According to ωB97X-D3(BJ), gaseous MnCp(CO)(OH2)⁺ (sextet, cation of: aqua(carbonyl)(cyclopentadienyl)manganese) has a Hirshfeld spin population on the carbonyl ligand of 0.09 and a Hirshfeld spin density on the aqua ligand of 0.07.